DFT results

With r2SCAN+rVV10, we obtain for the (112) surface of ThPtGaGe2 (I4mm) a surface energy of 1.0 J/m2. Calculations on the (111) facet of cubic intermetallic LuRu (Pm-3m, cubic) with DFT (PBE) yield a surface energy of 1.8 J/m2. Calculations on the (100) facet of half-Heusler yttrium platinum bismuthide with r2SCAN+rVV10 yield a surface energy of 1.3 J/m2. Calculations on the (001) facet of tetragonal NbSiAs (P4/nmm, tetragonal) with r2SCAN+rVV10 yield a surface energy of 1.2 J/m2. Calculations on the (001) facet of tetragonal CuZnTe2 (copper zinc telluride) (I-42d, tetragonal) with DFT (PBE) yield a surface energy of 0.3 J/m2. With DFT (PBE), we obtain for the (100) facet of cubic intermetallic IrBe (Pm-3m, cubic) a surface energy of 2.5 J/m2. Calculations on the (110) facet of tetragonal Cs2YbI2Br2 (I4/mmm, tetragonal) with r2SCAN+rVV10 yield a surface energy of 0.3 J/m2. With r2SCAN+rVV10, we obtain for the (101) facet of tetragonal SrNi2Ge2 (strontium nickel germanide) (I4/mmm, tetragonal) (no spin) a surface energy of 1.2 J/m2. With DFT (PBE), we obtain for the (111) facet of orthorhombic intermetallic YPb2 (Cmcm, orthorhombic) a surface energy of 0.7 J/m2. Calculations on the (0001) facet of zirconium thallium carbide MAX phase with r2SCAN+rVV10 yield a surface energy of 1.9 J/m2. Calculations on the (11-23) facet of Chevrel-phase HgMo6S8 with DFT (r2SCAN) (remark: perhaps lowered by a distortion) yield a surface energy of 0.5 J/m2. Calculations on the (001) surface of CsLiIr4Si4 (P4mm) with DFT (PBE) yield a surface energy of 0.2 J/m2. Calculations on the (112) facet of tetragonal intermetallic SrGa4 (I4/mmm, tetragonal) with DFT (r2SCAN) yield a surface energy of 0.7 J/m2. With DFT (r2SCAN), we obtain for the (10-10) facet of hexagonal CaRu3B2 (calcium ruthenium boride) (P6/mmm, hexagonal) a surface energy of 2.1 J/m2. Calculations on the (111) facet of C15 LaRu2 (Fd-3m, cubic) with DFT (r2SCAN) yield a surface energy of 1.3 J/m2. Calculations on the (0001) surface of Al2Hf5N8 (P-3m1) with DFT (r2SCAN) yield a surface energy of 0.7 J/m2.